Calculated properties

| Compound | System | Method | Remark | Result |
|---|---|---|---|---|
| a-InGaZnO<sub>4</sub> | reaction Ga-O + NH3 → Ga-NH2 + H-O of one molecule with one Ga-O bond, at a 1.84 Å scissile bond chosen as representative, where the attacked gallium has 4 O ligands and the leaving oxygen binds 2 Ga and 1 Zn at 115° and 122° to the bond | PBE0-D3(BJ) on r2SCAN+rVV10 geometries | a learned potential made the glass; the attacked bond doesn't fully break | computed Γ-point band gap of the cell at the transition state 3.37 eV; computed cell bandgap at the Γ point after the reaction 3.43 eV |
| bare β-Si<sub>3</sub>N<sub>4</sub> (0001) surface | Si atom (in C6H17N2Si; bonded to 2 C and 2 N, and to N of the surface) of reacted SiMe2(NMe2)2 (split into C6H17N2Si (on N and Si) and H (on N)), coverage 0.67 × 10¹⁴ cm⁻² | HSE06 ΔSCF on r2SCAN+rVV10 geometries | not checked against measurements; the surface is metastable, as it has a lower form; other products may be lower | Si 2p3/2 CLS w.r.t. Si coordinated to 2 N and 2 C in the free Me2Si(NMe2)2 molecule 1.72 eV |